DFT results

crystal, symmetry, system, theory, remark, result
rhombohedral Pr₂Ni₁₅, R-3m, (0001) face, RPBE, -, RPBE adsorption energy of C 1.98 eV; RPBE adsorption energy of O 0.26 eV; RPBE adsorption energy difference E_ads(C) − E_ads(O) 1.72 eV
L21 Ru₂TiSn, -, (110) face, RPBE, -, RPBE adsorption energy of C 1.33 eV; RPBE adsorption energy of O -0.83 eV; RPBE adsorption energy difference E_ads(C) − E_ads(O) 2.16 eV
cubic Nd₃PtCl₃, I4₁32, (110) face, RPBE, relaxed again to a volume 13% larger than its try's, RPBE adsorption energy of C 2.07 eV
IrIn15Sb16, I-4m2, -, RPBE, relaxed again to a volume 9% larger than its try's, RPBE adsorption energy of C 2.60 eV
tetragonal Pd₂GaSn₃, I-42d, (112) face, RPBE, -, RPBE adsorption energy of C 4.17 eV; ΔE_ads(CH₃) at the RPBE level 0.79 eV; C adsorption energy minus CH₃ adsorption energy (RPBE) 3.38 eV
tetragonal Co₃Ga₄, I-4m2, "(001) face, slab: large", RPBE, -, RPBE adsorption energy of C 2.90 eV; RPBE adsorption energy of O -0.10 eV; RPBE adsorption energy difference E_ads(C) − E_ads(O) 3.00 eV
Mg2RhV3O8, R-3m, (02-21) surface, RPBE, -, RPBE adsorption energy of C 3.28 eV
rhombohedral BaAc₂O₄, R-3m, (01-15) face, RPBE, -, RPBE adsorption energy of C 4.28 eV
rhombohedral Rh₅Ge₃, R-3m, (0001) face, RPBE, -, RPBE adsorption energy of C 2.56 eV
hexagonal Mg₂Fe₃Ni₉P₇, P-6, (10-10) face, RPBE, -, RPBE adsorption energy of C 2.14 eV; RPBE adsorption energy of O -0.64 eV; RPBE adsorption energy difference E_ads(C) − E_ads(O) 2.78 eV
cubic NbNi₄Cu₄InGa₆, P-43m, (110) face, RPBE, relaxed again to a volume 8% larger than its try's, RPBE adsorption energy of C 1.85 eV
hexagonal TiPtGa, P6₃/mmc, (0001) face, RPBE, -, RPBE adsorption energy of C 2.52 eV